First-principles data

With r²SCAN, we obtain for Y substituting for La in La3Pt4 (R-3) (1 in 12) a substitution energy E_sub of -0.07 eV.
With r²SCAN, we obtain for Ge_C in Si5C (Cmc2_1) (1 in every 6 substituted) a substitution energy E_sub of -1.12 eV.